First-principles data

B3PN2, sheet / GGA-PBEsol (remark: doubtful: the cell and its end members may not have kept one structure) / mixing energy relative to isostructural BN and BP sheets 265.3 meV per atom